Calculations on Hf2PtS2Se4 [Cm] with PET-OMat-S (machine-learned potential) (remark: doubtful: it includes the strain energy of another functional's geometry) yield a ΔE_f of -1.02 eV per atom.
Calculations on Sc4Hf4BiAs3 [I4mm] with PET-OMAD-S (machine-learned potential) yield a ΔE_f of -0.79 eV per atom.
With PBEsol, we obtain for TaWNi12Ga2 [I4/mmm] a ΔE_f of -0.32 eV per atom.
With LDA, we obtain for 6H-BaFeO3 (remark: doubtful: it includes the strain energy of another functional's geometry) a ΔE_f of -2.36 eV per atom.
Calculations on ZrV3Mo2Ge4 [Amm2] with LDA (remark: doubtful: it includes the strain energy of another functional's geometry) yield a ΔE_f of -0.27 eV per atom.
With r2SCAN-L, we obtain for Ca2CdO3 [P-3m1] (remark: doubtful: it includes the strain energy of another functional's geometry) a ΔE_f of -2.53 eV per atom.
With MACE-MPA-0 (machine-learned potential), we obtain for Mn3Cr4Fe3CoSi5 [R3m] a ΔE_f of -0.32 eV per atom.
Calculations on CaCu2O4 [Pmna] with SevenNet-0+D3(BJ) (machine-learned potential) yield a ΔE_f of -1.30 eV per atom.
Calculations on Al2Se2S [P1] with rev-vdW-DF2 (remark: doubtful: it includes the strain energy of another functional's geometry) yield a ΔE_f of -0.96 eV per atom.
With LDA, we obtain for MgZn4CdHg4Se4Te6 [P1] a ΔE_f of -0.32 eV per atom.
Calculations on Sc2SiSe [R-3m] with LDA (remark: doubtful: it includes the strain energy of another functional's geometry) yield a ΔE_f of -1.23 eV per atom.
With MS-PBEl, we obtain for Mg2AuAg [Fm-3m] (remark: doubtful: it includes the strain energy of another functional's geometry) a ΔE_f of -0.50 eV per atom.